orthorhombic CeNi4Pb (space group Cmmm) was studied in rSCAN (remark: doubtful), where its density of electronic states g(E) within roughly 0.2 eV on either side of the Fermi level equals 1.407 states/eV per atom.
Within TPSS, A15-type V3Ge (+3% uniaxial strain parallel to [111]) is found to have a density of electronic states g(E) within roughly 0.2 eV on either side of the Fermi level of 1.425 states/eV per atom.
Within LAK, NaCl-type AlAs is found to have a density of electronic states g(E) within roughly 0.2 eV on either side of the Fermi level of 0.353 states/eV per atom and an average electron speed at the Fermi level of 7.440 10⁵ m/s.
trigonal HgSiBi2 (space group P3m1) (under an applied pressure of 3 GPa) was studied in DFT-r2SCAN, where its density of electronic states g(E) within roughly 0.2 eV on either side of the Fermi level equals 0.470 states/eV per atom.
CsCl-type LiPb was studied in DFT-PBEsol, where its density of electronic states g(E) within roughly 0.2 eV on either side of the Fermi level equals 0.341 states/eV per atom and its average electron speed at the Fermi level equals 13.98 10⁵ m/s.
orthorhombic WVO4 (space group Cmmm) (-1.2% uniaxial strain parallel to [100]) was studied in WC, where its density of electronic states g(E) within roughly 0.2 eV on either side of the Fermi level equals 0.504 states/eV per atom, its spin polarization ratio near the Fermi energy equals 41.42 %, its maximum site-projected spin moment equals 1.501 μB, its total energy per atom referenced to zero strain equals 2.563 meV atom⁻¹ and its uniaxial stress σ (positive in tension) equals -6.228 GPa.
orthorhombic Ru2Cl3Br3 (space group Amm2) (+2% uniaxial strain parallel to [100]) was studied in rev-vdW-DF2, where its density of electronic states g(E) within roughly 0.2 eV on either side of the Fermi level equals 0.768 states/eV per atom, its total energy per atom referenced to zero strain equals 2.667 meV atom⁻¹ and its uniaxial stress σ (positive in tension) equals 1.842 GPa.
SnReS4 (space group P2/m) (at 6 GPa) was studied in DFT (LDA) (remark: doubtful: the average over energy may be far from the value at the Fermi level itself, and can even change the other way), where its density of electronic states g(E) within roughly 0.2 eV on either side of the Fermi level equals 0.582 states/eV per atom.
monoclinic BaSrGa8 (space group C2/m) (+1% uniaxial strain parallel to [100]) was studied in DFT-PBE, where its density of electronic states g(E) within roughly 0.2 eV on either side of the Fermi level equals 0.251 states/eV per atom, its total energy per atom referenced to zero strain equals 0.391 meV atom⁻¹ and its uniaxial stress σ (positive in tension) equals 0.542 GPa.
PtAgCuAl (space group Pmmm) (at 9 GPa) was studied in DFT-PBE, where its density of electronic states g(E) within roughly 0.2 eV on either side of the Fermi level equals 0.357 states/eV per atom and its average electron speed at the Fermi level equals 7.180 10⁵ m/s.
Within DFT-PBE, PtNi2Sn (space group Fm-3m) is found to have a density of electronic states g(E) within roughly 0.2 eV on either side of the Fermi level of 0.615 states/eV per atom and an average electron speed at the Fermi level of 5.529 10⁵ m/s.
Within DFT-r2SCAN, tetragonal FePdB2 (space group I-4m2) is found to have a density of electronic states g(E) within roughly 0.2 eV on either side of the Fermi level of 0.412 states/eV per atom, a spin polarization ratio near the Fermi energy of 5.39 % and a maximum site-projected spin moment of 1.515 μB.
cubic MoC was studied in DFT-PBEsol, where its density of electronic states g(E) within roughly 0.2 eV on either side of the Fermi level equals 0.621 states/eV per atom and its average electron speed at the Fermi level equals 5.977 10⁵ m/s.
Within DFT-PBEsol, rhombohedral Mo2N (space group R-3m) is found to have a density of electronic states g(E) within roughly 0.2 eV on either side of the Fermi level of 0.564 states/eV per atom and an average electron speed at the Fermi level of 4.132 10⁵ m/s.
Within LAK, hexagonal TaWNi6 (space group P-6m2) (under biaxial strain of -1.6% in the (0001) plane) is found to have a density of electronic states g(E) within roughly 0.2 eV on either side of the Fermi level of 0.449 states/eV per atom.
Within DFT-PBEsol, rhombohedral CoZnO2 (space group R-3m) is found to have a density of electronic states g(E) within roughly 0.2 eV on either side of the Fermi level of 0.664 states/eV per atom, an average electron speed at the Fermi level of 1.384 10⁵ m/s, a spin polarization ratio near the Fermi energy of -99.47 % and a maximum site-projected spin moment of 2.546 μB.
monoclinic Ta3NiSi4 (space group Pm) was studied in DFT-PBEsol (remark: doubtful: the average over energy may be far from the value at the Fermi level itself, and can even change the other way), where its density of electronic states g(E) within roughly 0.2 eV on either side of the Fermi level equals 0.439 states/eV per atom.
Within DFT-PBEsol, orthorhombic Ti2HfCN2 (space group Imm2) (+1% uniaxial strain parallel to [100]) is found to have a density of electronic states g(E) within roughly 0.2 eV on either side of the Fermi level of 0.362 states/eV per atom, a total energy per atom referenced to zero strain of 1.380 meV atom⁻¹ and a uniaxial stress σ (positive in tension) of 4.326 GPa.
Within vdW-DF, TiSn2S3Se3 (space group P3m1) (-2.4% biaxial strain in the (0001) plane, other dimensions held) is found to have a density of electronic states g(E) within roughly 0.2 eV on either side of the Fermi level of 0.092 states/eV per atom, a total energy per atom referenced to zero strain of 12.20 meV atom⁻¹ and a mean in-plane stress σ_∥ (positive = tensile) of -3.288 GPa.
Within DFT-PBEsol, orthorhombic NbWO4 (space group Cmmm) is found to have a density of electronic states g(E) within roughly 0.2 eV on either side of the Fermi level of 0.488 states/eV per atom.
tetragonal CuI2 (space group P4/mmm) was studied in DFT-r2SCAN (remark: doubtful), where its density of electronic states g(E) within roughly 0.2 eV on either side of the Fermi level equals 0.509 states/eV per atom.
Within rev-vdW-DF2, TaWSi4 (space group C2/m) (-1.2% biaxial strain in the (010) plane) is found to have a density of electronic states g(E) within roughly 0.2 eV on either side of the Fermi level of 0.224 states/eV per atom.
Within DFT-PBE, orthorhombic BiVN2F2 (space group Cmmm) is found to have a density of electronic states g(E) within roughly 0.2 eV on either side of the Fermi level of 0.339 states/eV per atom, a spin polarization ratio near the Fermi energy of 14.96 % and a maximum site-projected spin moment of 1.093 μB.
tetragonal HfNbO4 (space group P-4m2) (lattice fixed to that of HfTiO4) was studied in DFT-r2SCAN, where its density of electronic states g(E) within roughly 0.2 eV on either side of the Fermi level equals 0.676 states/eV per atom.
Within DFT (LDA), GeS (space group P63/mmc) is found to have a density of electronic states g(E) within roughly 0.2 eV on either side of the Fermi level of 0.172 states/eV per atom, an average electron speed at the Fermi level of 7.128 10⁵ m/s and a relative energy vs. the Cmcm polymorph of 92.84 meV atom⁻¹.
Within DFT-PBEsol, orthorhombic AgLiMn2O4 (space group Pmm2) is found to have a density of electronic states g(E) within roughly 0.2 eV on either side of the Fermi level of 0.376 states/eV per atom, a spin polarization ratio near the Fermi energy of 53.46 % and a maximum site-projected spin moment of 3.781 μB.
Within DFT-PBE, Li3In (space group I4/mmm) is found to have a density of electronic states g(E) within roughly 0.2 eV on either side of the Fermi level of 0.389 states/eV per atom and an average electron speed at the Fermi level of 7.348 10⁵ m/s.
monoclinic LaTi2SbO6 (space group Cm) was studied in DFT-PBEsol, where its density of electronic states g(E) within roughly 0.2 eV on either side of the Fermi level equals 0.127 states/eV per atom.
Within DFT-PBEsol, orthorhombic ZrNb2N3 (space group Immm) (under biaxial strain of +2.4% in the (100) plane) is found to have a density of electronic states g(E) within roughly 0.2 eV on either side of the Fermi level of 0.390 states/eV per atom.
Within DFT-PBEsol, WMoRuCo (space group Pmmm) (on the lattice of NbMoRuCo) is found to have a density of electronic states g(E) within roughly 0.2 eV on either side of the Fermi level of 0.821 states/eV per atom, an average electron speed at the Fermi level of 5.134 10⁵ m/s and a maximum site-projected spin moment of 0.000 μB.
Within DFT-r2SCAN, orthorhombic Pt2TaSi (space group Pmc21) is found to have a density of electronic states g(E) within roughly 0.2 eV on either side of the Fermi level of 0.443 states/eV per atom.
tetragonal Ge3Sn (space group P-4m2) (-1.2% uniaxial strain parallel to [110]) was studied in TPSS, where its density of electronic states g(E) within roughly 0.2 eV on either side of the Fermi level equals 0.057 states/eV per atom, its total energy per atom referenced to zero strain equals 0.783 meV atom⁻¹ and its uniaxial stress σ (positive in tension) equals -0.776 GPa.